Task: estimate the r2SCAN+rVV10 result for Gd-doped polar orthorhombic Hf0.5Zr0.5O2 (Pca2₁) with Gd on 6.25% of cation sites and charge-compensating vacancies on 1.56% of O sites ((111) film at 0% biaxial strain, one quasi-random Hf15Zr15Gd2O63 cell).
Answer: mean Born effective charge of Gd 4.03 e, mean Born effective charge of Hf 5.22 e, mean Born effective charge of Zr 5.29 e and mean Born effective charge of O -2.63 e

Task: estimate the r2SCAN+rVV10 result for gadolinium and gallium co-doped monoclinic Hf0.5Zr0.5O2 (P21/c) on 3.12% and 3.12% of cation sites respectively, with 1.56% of O sites vacant for charge compensation (stress-free, one quasi-random Hf15Zr15GdGaO63 cell).
Answer: mean Born effective charge of Gd 3.96 e, mean Born effective charge of Hf 5.16 e, mean Born effective charge of Zr 5.21 e, mean Born effective charge of Ga 3.58 e and mean Born effective charge of O -2.59 e

Task: estimate the r2SCAN+rVV10 result for gadolinium-doped HfO2, monoclinic P21/c polymorph, 6.25% cation-site substitution, 1.56% of O sites vacant as compensation (clamped to the polar phase's (001) plane at -2% biaxial strain, in its own lowest orientation, one quasi-random Hf30Gd2O63 cell).
Answer: mean Born effective charge of Gd 3.94 e, mean Born effective charge of Hf 5.12 e and mean Born effective charge of O -2.56 e

Q: What does r2SCAN+rVV10 give for gadolinium and germanium co-doped monoclinic ZrO2 (P21/c) on 12.5% and 6.25% of cation sites respectively, with 3.12% of O sites vacant for charge compensation (stress-free, one quasi-random Zr26Gd4Ge2O62 cell)?
A: The mean Born effective charge of Gd is 3.98 e, the mean Born effective charge of Zr is 5.20 e, the mean Born effective charge of Ge is 4.44 e and the mean Born effective charge of O is -2.58 e.

Q: What does r2SCAN+rVV10 give for monoclinic (P21/c) ZrO2 with Gd on 6.25% of the cation sites and Nb on 6.25% of the cation sites (stress-free, one quasi-random Zr28Gd2Nb2O64 cell)?
A: The mean Born effective charge of Gd is 4.04 e, the mean Born effective charge of Zr is 5.33 e, the mean Born effective charge of Nb is 6.31 e and the mean Born effective charge of O is -2.65 e.

Q: What does r2SCAN+rVV10 give for gadolinium- and germanium-doped Pca2_1 HfO2 with the two dopants on 12.5% and 6.25% of the cation sites respectively and 3.12% of the O sites vacant for charge compensation (stress-free, one quasi-random Hf26Gd4Ge2O62 cell)?
A: The mean Born effective charge of Gd is 4.04 e, the mean Born effective charge of Hf is 5.15 e, the mean Born effective charge of Ge is 3.89 e and the mean Born effective charge of O is -2.55 e.

Q: What does r2SCAN+rVV10 give for monoclinic (P21/c) Hf0.5Zr0.5O2 with Gd on 6.25% of the cation sites, Sc on 6.25% of the cation sites and compensating vacancies on 3.12% of the O sites (stress-free, one quasi-random Hf14Zr14Gd2Sc2O62 cell)?
A: The mean Born effective charge of Gd is 3.94 e, the mean Born effective charge of Hf is 5.11 e, the mean Born effective charge of Zr is 5.18 e, the mean Born effective charge of Sc is 3.93 e and the mean Born effective charge of O is -2.58 e.

Q: What does r2SCAN+rVV10 give for Gd,F-codoped monoclinic ZrO2 (P21/c) with Gd on 3.12% of cation sites and F on 1.56% of anion sites (stress-free, one quasi-random Zr31GdO63F cell)?
A: The mean Born effective charge of Gd is 4.00 e, the mean Born effective charge of Zr is 5.29 e, the mean Born effective charge of O is -2.64 e and the mean Born effective charge of F is -1.55 e.

Q: What does r2SCAN+rVV10 give for gadolinium and niobium co-doped tetragonal-phase Hf0.5Zr0.5O2 (P42/nmc), at 12.5% and 12.5% of cation sites, respectively (stress-free, one quasi-random Hf12Zr12Gd4Nb4O64 cell)?
A: The mean Born effective charge of Gd is 4.11 e, the mean Born effective charge of Hf is 5.35 e, the mean Born effective charge of Zr is 5.44 e, the mean Born effective charge of Nb is 5.96 e and the mean Born effective charge of O is -2.65 e.

Task: estimate the r2SCAN+rVV10 result for P42/nmc tetragonal ZrO2, Gd on 12.5% of cation sites, compensating O vacancies on 3.12% of O sites (clamped to the polar phase's (001) plane at 0% biaxial strain, in its own lowest orientation, one quasi-random Zr28Gd4O62 cell) (remark: the tetragonal cell is distorted, and is tetragonal only on average).
Answer: mean Born effective charge of Gd 4.03 e, mean Born effective charge of Zr 5.34 e and mean Born effective charge of O -2.67 e

Task: estimate the r2SCAN+rVV10 result for Gd-doped polar orthorhombic Hf0.5Zr0.5O2 (Pca2₁) with Gd on 18.8% of cation sites and charge-compensating vacancies on 4.69% of O sites (stress-free, one quasi-random Hf13Zr13Gd6O61 cell) (remark: the polar phase is strongly distorted; a more distorted form of the stress-free polar phase is lower).
Answer: mean Born effective charge of Gd 4.01 e, mean Born effective charge of Hf 5.15 e, mean Born effective charge of Zr 5.24 e and mean Born effective charge of O -2.61 e